Compound  Theory  Remark  Result
Zr3GeO8(101) (I-42m) on top of WN(0001) (P-6m2)  r2SCAN+rVV10  an idealized interface; this method failed its lab check  inverse interface capacitance with relaxed ions 0.2 m²/F; added equivalent oxide thickness with relaxed ions 0.1 Å
InxAl1−xAs (x = 0.6875)/InxAl1−xAs (x = 0.375) heterostructure on InP(001)  HSE06 + spin-orbit coupling  -  electron barrier from the first layer into the second 0.432 eV; hole barrier from the first layer into the second 0.175 eV; calculated first layer's gap 1.003 eV; calculated second layer's gap 1.611 eV
a-Tb0.6In0.4O1.5/monolayer WSe2  r2SCAN with hybrid band edges  a learned potential made the glass; this method failed its lab check; 4f levels left out  electron barrier 1.053 eV; hole barrier 1.439 eV
Re(0001) on Nb2O5(110) (B-type pentoxide structure)  r2SCAN+rVV10 with HSE06 band edges  -  electron barrier 0.69 eV